Calculated properties

formula & space group & case & method & result & measured \\
\hline
SiTe2 & Ibam & - & r2SCAN meta-GGA & mean atomic volume 38 Å³/atom & - \\
CsHgGaTe3 & C2/c & (001) surface plane & r2SCAN meta-GGA & IP 4.3 eV & - \\
PtHg2 & P-3m1 & - & r2SCAN, intrinsic part, bands filled at 300 K & σ_SH (r2SCAN, spin ∥ spin current) 198 ħ/e S/cm; spin Hall conductivity σ_SH from the r2SCAN meta-GGA 566 ħ/e S/cm & - \\
HoCuO3 & Pnma & - & r2SCAN+U with independent particles and r2SCAN+U's gap, at long wavelengths & Δn(ω→0) in the IPA 0.925; long-wavelength refractive index (IPA) 3.12 & - \\
NbWO4 & Cmmm & - & r2SCAN meta-GGA & polarization contrast in reflectance at 633 nm 62 points & - \\
K3CuO & Pm-3m & - & r2SCAN meta-GGA & static ε_r 12 & - \\
TiSn3O8 & Pc & (010) surface plane & r2SCAN meta-GGA & IP 7.9 eV & - \\
InS & Fm-3m & - & r2SCAN meta-GGA & theoretical density 5.45 g/cm³; ΔE vs. competing phases 167 meV per atom; cohesive energy 3.22 eV atom⁻¹; electronic DOS g(E_F) 0.51 per eV per atom & InS (Pnnm): density = 5.18 g/cm³ \\